DFT results

| crystal | case | functional | remark | alloy formation energy referenced to the corresponding PtSe2 and ZrSe2 sheets [meV atom⁻¹] |
|---|---|---|---|---|
| PtSe4Zr | 2D sheet | GFN1-xTB (tight binding) | doubtful: the cell and its end members may not have kept one structure | -139.7 |
| Pt3Se8Zr | 2D sheet | DFT (PBEsol) | doubtful: the cell and its end members may not have kept one structure | 83.99 |